First-principles data

We ran r2SCAN+rVV10 on C10H8Br2Cl2CuN2 in P21/c, #14 and found that its field gradient Vzz (N) is -5.53 ×10²¹ V/m², its field gradient's asymmetry (N) is 0.14, its quadrupole coupling size (N) is 2.73 MHz, its highest NQR line (N) is 2.14 MHz, its field gradient Vzz (Cu) is -8.83 ×10²¹ V/m² and its field gradient's asymmetry (Cu) is 0.06.